Computed values

| compound | space group | theory | remark | result |
|---|---|---|---|---|
| strontium copper gold antimonide (Sr2CuAuSb2) | No. 187 | r2SCAN+rVV10 | - | nearest neighbours (Au–Sb) 2.66 Å; nearest neighbours (Cu–Sb) 2.66 Å; nearest neighbours (Sr–Cu) 3.43 Å |
| potassium lanthanum erbium sulfide (K3LaEr2S6) | No. 12 | r2SCAN+rVV10 shifted to the HSE06 gap | 4f levels left out | onset of direct absorption at 1 per μm 3.82 eV; calculated onset above band gap 0.48 eV; onset of direct absorption at 10 per μm 3.99 eV; direct absorption at 589 nm 0.00 per μm; efficiency of an ideal solar cell 0.5 μm thick by direct absorption 0.2 % |
| Mn-Ag-Au compound MnAg2Au | No. 119 | DFT-r2SCAN | - | electrons per atom (filled shells, Mn 3d) 5.4; band centre from the Fermi level (filled shells, Mn 3d) -3.69 eV; electrons per atom (filled shells, Ag 4d) 9.8; band centre from the Fermi level (filled shells, Ag 4d) -5.03 eV; electrons per atom (filled shells, Au 5d) 9.7; band centre from the Fermi level (filled shells, Au 5d) -4.78 eV |
| Sc4SbN2S | P-6m2 | DFT-r2SCAN | - | resistivity times mean free path along worst axis 47.7 ×10⁻¹⁶ Ω m² |
| C9H7Br2NO2 | No. 9 | DFT-HSE06 | - | calculated band gap 4.39 eV |
| AgGa2 | P4/mmm | DFT-r2SCAN | - | reflectance (450 nm) 73 %; reflectance (550 nm) 69 %; reflectance (633 nm) 67 %; reflectance (650 nm) 67 % |
| K3Mo2Br9 | P63/m | DFT-HSE06 | - | sizes of the largest moments within atomic spheres (Mo) 2.14 μB |
| Y5Ge2B8 | No. 127 | DFT-r2SCAN | - | formation energy -0.78 eV per atom |
| copper aluminum selenide (CuAl2Se4) | No. 111 | DFT-r2SCAN | - | reflectance (450 nm) 16 %; reflectance (550 nm) 11 %; reflectance (633 nm) 11 %; reflectance (650 nm) 11 % |
| C8H20Cl4MoO2 | No. 14 | r2SCAN+rVV10 | - | volume 10.0 Å³ per atom |
| (NH4)(N3O4) | No. 14 | DFT-HSE06 | - | calculated least direct gap 4.25 eV; calculated band gap with spin-orbit coupling 4.25 eV |
| thallium neptunium vanadium bromide (TlNpVBr6) | No. 163 | DFT-HSE06 | - | sizes of the largest moments within atomic spheres (Np) 3.77 μB; sizes of the largest moments within atomic spheres (V) 2.59 μB |
| C14H10CoN8O2 | No. 12 | r2SCAN+rVV10 | - | electrons per atom (filled shells, N 2p) 3.1; band centre from the valence band top (filled shells, N 2p) -4.89 eV; electrons per atom (filled shells, H 1s) 0.6; band centre from the valence band top (filled shells, H 1s) -6.83 eV |
| V-Co-Ir compound V2CoIr9 | No. 123 | DFT-r2SCAN | - | states at the Fermi level 0.62 per eV per atom |
| BaSn3S6 | P21/m | r2SCAN+rVV10 | - | energy above hull 64 meV/atom; cohesive energy 3.99 eV/atom; density 4.66 g/cm³; formation energy with spin-orbit coupling -0.878 eV/atom |
| ZnSnAsP | No. 24 | r2SCAN shifted to the HSE06 gap | - | refractive index at 589 nm (along a) 4.01; refractive index at 589 nm (along b) 3.99; refractive index at 589 nm (along c) 3.94 |
| francium zinc gallium fluoride (FrZnGaF6) | No. 74 | DFT-r2SCAN | - | mean Bader charge (Fr) 0.96 e; mean Bader charge (Zn) 1.54 e; mean Bader charge (Ga) 2.21 e; mean Bader charge (F) -0.78 e |
| lanthanum yttrium rhodium germanide (LaYRh2Ge4) | No. 71 | DFT-r2SCAN | - | interband ε2 (3 eV) 13; interband ε2 (5 eV) 11 |
| palladium fluoride (PdF2) | No. 61 | DFT-r2SCAN | - | bulk over shear modulus 2.85; longitudinal sound speed 2.94 km/s; transverse sound speed 1.44 km/s; mean sound speed 1.61 km/s; Debye temperature 199 K; minimum lattice thermal conductivity 0.56 W/(m K) |
| Y-Rh-Ir-Zn compound Y2RhIrZn | No. 44 | DFT-r2SCAN | - | states at the Fermi level per eV per atom of its element (Y 4d) 0.51; states at the Fermi level per eV per atom of its element (Rh 4d) 0.32; states at the Fermi level per eV per atom of its element (Ir 5d) 0.31; states at the Fermi level per eV per atom of its element (Zn 3d) 0.013 |
| KCd3Cl7·4H2O | No. 11 | r2SCAN+rVV10 | - | hole density of states mass 5.4 m_e; effective density of valence states at 300 K 3.2e+20 per cm³; distance to the next valence band 0.00 eV |
| LiSrTa2O6F | No. 74 | DFT-r2SCAN | - | mean Bader charge (Li) 0.94 e; mean Bader charge (Sr) 1.68 e; mean Bader charge (Ta) 3.07 e; mean Bader charge (O) -1.31 e; mean Bader charge (F) -0.88 e |
| Y5Mg5Fe4Al12Si6 | No. 123 | DFT-r2SCAN | - | nearest neighbours (Y–Si) 3.00 Å |
| Sr-Au-Ga compound SrAu3Ga4 | No. 123 | DFT-r2SCAN | - | mean Bader charge (Sr) 1.46 e; mean Bader charge (Au) -1.11 e; mean Bader charge (Ga) 0.47 e |
| SrPtF6 | R-3 | DFT-r2SCAN | - | elastic constant (C15) 9.5 GPa |
| Ti3ZnAl | Cmcm | DFT-r2SCAN | - | electrons per atom (filled shells, Ti 3d) 3.0; band centre from the Fermi level (filled shells, Ti 3d) -1.33 eV; electrons per atom (filled shells, Zn 3d) 9.9; band centre from the Fermi level (filled shells, Zn 3d) -7.27 eV; electrons per atom (filled shells, Al 3p) 2.9; band centre from the Fermi level (filled shells, Al 3p) -2.75 eV |
| calcium cobalt chloride (CaCo2Cl6) | No. 12 | r2SCAN+U+rVV10 shifted to the HSE06 gap | - | onset of direct absorption at 1 per μm 4.58 eV; calculated onset above band gap 0.08 eV; onset of direct absorption at 10 per μm 4.87 eV; direct absorption at 589 nm 0.00 per μm; efficiency of an ideal solar cell 0.5 μm thick by direct absorption 0.0 % |
| EuCrAmZrO6 | No. 216 | r2SCAN+U | - | nearest neighbours (Cr–O) 1.94 Å; nearest neighbours (Zr–O) 2.05 Å; nearest neighbours (Am–O) 2.82 Å; nearest neighbours (Eu–O) 2.82 Å |
| CoNiCuAl | F-43m | DFT-r2SCAN | - | formation energy -0.23 eV per atom |
| barium aluminum germanide (Ba2AlGe3) | No. 69 | DFT-r2SCAN | - | mean Bader basin volume (Ba) 29.0 Å³; mean Bader basin volume (Al) 16.5 Å³; mean Bader basin volume (Ge) 31.5 Å³ |
| lithium zirconium fluoride (Li2ZrF6) | No. 15 | DFT-r2SCAN | - | bulk over shear modulus 1.98; longitudinal sound speed 5.65 km/s; transverse sound speed 3.11 km/s; mean sound speed 3.46 km/s; Debye temperature 476 K; minimum lattice thermal conductivity 1.4 W/(m K) |
| cobalt palladium selenide (CoPd5Se) | No. 123 | r2SCAN with spin–orbit coupling | - | orbital moments (spins along c, Co) 0.091 μB; orbital moments (spins along a, Co) 0.077 μB |